First-principles data

Compound & Symmetry & Method & Result \\
\hline
IrPS & Pca21 & r2SCAN & stiffness coefficient c44 110 GPa; stiffness coefficient c55 110 GPa; stiffness coefficient c66 111 GPa \\
trititanium pentoxide & Cmc21 & r²SCAN+U & stiffness coefficient c11 319 GPa; stiffness coefficient c12 141 GPa; stiffness coefficient c13 119 GPa; stiffness coefficient c22 272 GPa; stiffness coefficient c23 108 GPa; stiffness coefficient c33 290 GPa \\
IrAl5 & I4/mcm & r2SCAN & stiffness coefficient c11 200 GPa; stiffness coefficient c12 53.1 GPa; stiffness coefficient c13 72.8 GPa; stiffness coefficient c33 303 GPa; stiffness coefficient c44 35.3 GPa; stiffness coefficient c66 68.6 GPa \\
Ca2Ga2Sn & Cmmm & r2SCAN & stiffness coefficient c11 103 GPa; stiffness coefficient c12 35.1 GPa; stiffness coefficient c13 36.4 GPa; stiffness coefficient c22 73.0 GPa; stiffness coefficient c23 25.9 GPa; stiffness coefficient c33 51.3 GPa \\
Rb3PdF5 & P4/mbm & r2SCAN & stiffness coefficient c11 39.6 GPa; stiffness coefficient c12 17.0 GPa; stiffness coefficient c13 22.8 GPa; stiffness coefficient c33 51.4 GPa; stiffness coefficient c44 4.7 GPa; stiffness coefficient c66 17.6 GPa \\
TiFe4Si3 & P4/mmm & r2SCAN & stiffness coefficient c11 488 GPa; stiffness coefficient c12 159 GPa; stiffness coefficient c13 143 GPa; stiffness coefficient c33 508 GPa; stiffness coefficient c44 163 GPa; stiffness coefficient c66 188 GPa \\
InTa7O19 & P-6c2 & r2SCAN & stiffness coefficient c11 299 GPa; stiffness coefficient c12 259 GPa; stiffness coefficient c13 93.8 GPa; stiffness coefficient c33 375 GPa; stiffness coefficient c44 51.1 GPa \\
TiNiZnAl & F-43m & r2SCAN & stiffness coefficient c11 188 GPa; stiffness coefficient c12 131 GPa; stiffness coefficient c44 102 GPa \\
NbVPd & P-1 & r2SCAN & stiffness coefficient c11 296 GPa; stiffness coefficient c12 136 GPa; stiffness coefficient c13 143 GPa; stiffness coefficient c22 275 GPa; stiffness coefficient c23 159 GPa; stiffness coefficient c33 308 GPa \\
K3NpO4(OH)2 & Pccn & r2SCAN & stiffness coefficient c11 67.8 GPa; stiffness coefficient c12 24.3 GPa; stiffness coefficient c13 16.7 GPa; stiffness coefficient c22 74.8 GPa; stiffness coefficient c23 19.2 GPa; stiffness coefficient c33 60.7 GPa \\
Sr2OTe & Cmcm & r²SCAN+rVV10 & stiffness coefficient c11 94.7 GPa; stiffness coefficient c12 42.8 GPa; stiffness coefficient c13 20.4 GPa; stiffness coefficient c22 76.2 GPa; stiffness coefficient c23 21.2 GPa; stiffness coefficient c33 75.2 GPa \\
Sr2PdRhN2 & Pmmm & r2SCAN & stiffness coefficient c11 324 GPa; stiffness coefficient c12 55.7 GPa; stiffness coefficient c13 42.8 GPa; stiffness coefficient c22 244 GPa; stiffness coefficient c23 52.1 GPa; stiffness coefficient c33 118 GPa \\
La6Ir2TeSe3 & C2/m & r²SCAN+rVV10 & stiffness coefficient c11 130 GPa; stiffness coefficient c12 37.0 GPa; stiffness coefficient c13 48.4 GPa; stiffness coefficient c22 104 GPa; stiffness coefficient c23 51.7 GPa; stiffness coefficient c33 95.6 GPa \\
SrMg2Ag2Sn2 & R-3m & r2SCAN & stiffness coefficient c11 111 GPa; stiffness coefficient c12 31.9 GPa; stiffness coefficient c13 20.2 GPa; stiffness coefficient c33 78.0 GPa; stiffness coefficient c44 21.5 GPa; stiffness coefficient c14 14.0 GPa \\
Sr2(Se2O5)(SeO3) & P-1 & r2SCAN & stiffness coefficient c11 68.1 GPa; stiffness coefficient c12 17.4 GPa; stiffness coefficient c13 29.2 GPa; stiffness coefficient c22 37.0 GPa; stiffness coefficient c23 19.0 GPa; stiffness coefficient c33 70.0 GPa \\
La4BiAsS2 & P2/m & r²SCAN+rVV10 & stiffness coefficient c44 58.2 GPa; stiffness coefficient c55 57.6 GPa; stiffness coefficient c66 43.3 GPa; stiffness coefficient c15 -24.8 GPa; stiffness coefficient c25 22.3 GPa; stiffness coefficient c35 0.7 GPa \\
zirconium dioxide & Pnma & r2SCAN & stiffness coefficient c44 105 GPa; stiffness coefficient c55 37.7 GPa; stiffness coefficient c66 77.0 GPa \\
ordered Hg0.75Cd0.25S & Pmn21 & r²SCAN+rVV10 & stiffness coefficient c11 81.2 GPa; stiffness coefficient c12 55.2 GPa; stiffness coefficient c13 47.7 GPa; stiffness coefficient c22 81.2 GPa; stiffness coefficient c23 47.7 GPa; stiffness coefficient c33 92.9 GPa \\
ordered W0.5Mo0.5F3 & R-3 & r²SCAN+U & stiffness coefficient c11 40.8 GPa; stiffness coefficient c12 6.7 GPa; stiffness coefficient c13 27.8 GPa; stiffness coefficient c33 56.5 GPa; stiffness coefficient c44 35.9 GPa; stiffness coefficient c14 -17.8 GPa \\
Mg2CdSe3 & Cc & r²SCAN+rVV10 & stiffness coefficient c11 78.5 GPa; stiffness coefficient c12 40.5 GPa; stiffness coefficient c13 35.7 GPa; stiffness coefficient c22 78.7 GPa; stiffness coefficient c23 35.7 GPa; stiffness coefficient c33 83.8 GPa \\
LaYAsSe & R3m & r²SCAN+rVV10 & stiffness coefficient c11 137 GPa; stiffness coefficient c12 39.8 GPa; stiffness coefficient c13 58.2 GPa; stiffness coefficient c33 117 GPa; stiffness coefficient c44 65.7 GPa; stiffness coefficient c14 24.3 GPa \\
C13H14FIN2 & P-1 & r²SCAN+rVV10 & stiffness coefficient c11 25.3 GPa; stiffness coefficient c12 3.8 GPa; stiffness coefficient c13 14.2 GPa; stiffness coefficient c22 19.2 GPa; stiffness coefficient c23 4.5 GPa; stiffness coefficient c33 19.7 GPa \\
C13H15N3O2S & P-1 & r²SCAN+rVV10 & stiffness coefficient c44 7.1 GPa; stiffness coefficient c55 5.9 GPa; stiffness coefficient c66 7.2 GPa; stiffness coefficient c14 -1.0 GPa; stiffness coefficient c15 -1.2 GPa; stiffness coefficient c16 3.4 GPa \\
Cu3GeO2(PO4)2 & P21/m & r2SCAN & stiffness coefficient c11 139 GPa; stiffness coefficient c12 86.6 GPa; stiffness coefficient c13 73.7 GPa; stiffness coefficient c22 194 GPa; stiffness coefficient c23 62.4 GPa; stiffness coefficient c33 177 GPa \\